Calculated properties

| Formula | System | Method | Distance from central Be to ligand Cl [Å] | ∠Cl–Be–Cl [°] |
|---|---|---|---|---|
| gaseous BeCl2 | name: beryllium dichloride | ωB97X-D3(BJ) | 1.803 | 180 |
| gaseous BeCl2⁻ | doublet, anion of: beryllium dichloride | ωB97X-D3(BJ) | 1.940 | 121 |